Formula	Symmetry	System	Theory	Remark	Result	experimental value
Li2MgRuO4	No. 10	neutral Mg_{Li} defect (site 1 of 2), 32-atom supercell	HSE06	doubtful	calculated largest energy gap near the Fermi level 0.860 eV	-
Rh5Sn3	No. 65	Ag_{Rh} defect (next to 6 Rh and 6 Sn), 1/20 substitution	r²SCAN	-	unit cell dimension a 7.364 angstrom; unit-cell edge length b 8.419 angstrom; lattice parameter c 4.161 angstrom; ⟨dNN⟩ (dopant site, 12-fold coordination) 2.889 angstrom; relative change in volume per atom 0.951 %	-
full-Heusler MnCo2Sn	-	-	WC	-	average DOS within approximately ±0.4 eV of the Fermi level 0.428 states/eV per atom; spin polarization near the Fermi level 54.07 %; maximum site-projected spin moment 3.028 μ_B; MAE (positive for easy axis) 0.000 meV per atom; MCA energy density (+ easy axis, − easy plane) 0.000 MJ/m³; orbital contribution to the magnetic moment of the most magnetic element 0.031 μ_B	ordered moment = 4 μB (L2_1, for Mn)
LaTaN2O	No. 26	Si_{N} defect (6-fold site), 1/16 substitution	r²SCAN	-	unit cell dimension a 4.040 angstrom; unit-cell edge length b 5.799 angstrom; lattice parameter c 5.976 angstrom; ⟨dNN⟩ (dopant site, 2-fold coordination) 2.403 angstrom; relative change in volume per atom 4.982 %	-
Sr2ZrAlO6	Fm-3m	-	r²SCAN	-	average DOS within approximately ±0.4 eV of the Fermi level 0.470 states/eV per atom	-
Mg3Zn2CdSe3Te3	Cm	-	PBEsol	-	V/N 28 Å3/atom	-
HfTaS2Se2	No. 8	sheet, 2 layers thick	r²SCAN+SOC	-	work function 5.3 eV	-
ZrCuSiP	No. 129	(1 0 0) surface, film thickness 7.1 Å	LDA	-	work function 4.8 eV	-
thortveitite (Sc2Si2O7)	-	Sb_{Sc} defect, doped with 12.5% antimony	M05	-	calculated largest energy gap near the Fermi level 5.749 eV; calculated HOMO-LUMO energy gap ΔEHL 5.749 eV	-
Mg5Pt2	C2/c	(001) surface, 11.2 Å film	r²SCAN	-	calculated band-gap energy 0.0 eV	-
La2Al2SiGeO10	No. 5	-	PBEsol	-	average electron effective mass 0.45 m0	-
Zr2TiO6	No. 136	(1 0 0) surface, film thickness 9.5 Å	HSE06	-	calculated band-gap energy 4.7 eV	-
β-CuI	No. 164	sheet, 3 layers thick	HISS+SOC	-	electron affinity (EA) 2.4 eV	CuI (F-43m): electron affinity = 3 eV
C15 NbCr2	-	Ga_{Cr} defect, 1/16 substitution	r²SCAN	-	average DOS within approximately ±0.4 eV of the Fermi level 0.883 states/eV per atom	-
ScPtPd2	P4/mmm	neutral Sc vacancy, 32-atom cell, from the pure elements	BEEF-vdW	doubtful: it includes the strain energy of another functional's geometry	formation enthalpy 4.5 eV	-
CrIr	No. 187	Pd_{Ir} defect, 1/18 substitution	HSE06	-	substitution energy 1.1 eV	-
Ag3Cu	No. 187	(11-20) surface, film thickness 4.2 Å	r²SCAN	-	mean nearest-neighbour distance 2.641 angstrom; geometric slab thickness excluding atomic radii 2.816 angstrom; smallest interatomic separation 2.319 angstrom	-
Ta5Nb3W8	Cmm2	-	PET-OMAD-S (machine-learned potential)	-	formation enthalpy 0.0 eV/atom	-
Co8Al	No. 139	(1 1 0) surface, film thickness 10.5 Å	MEAM (force field)	-	specific surface energy 2.1 J m-2	-
MnAlSi	No. 107	(1 1 0) surface, film thickness 4.2 Å	optPBE-vdW	-	maximum site-projected spin moment 1.973 μ_B	-
CaHe2ZrF6	No. 225	-	HSE06	-	V/N 16 Å3/atom	-
GaAlSe3	Cmc21	-	rev-vdW-DF2	-	V/N 24 Å3/atom	-
Ga3BAs4	No. 1	neutral v_{Ga} defect (site 3 of 3), 32-site supercell, all Δμ = 0 relative to the elemental phases	r²SCAN+D3(BJ)	doubtful: it includes the strain energy of another functional's geometry	formation enthalpy 3.2 eV	-
Ca5MgS6	No. 12	-	LDA	doubtful: it includes the strain energy of another functional's geometry	formation enthalpy -2.2 eV/atom	-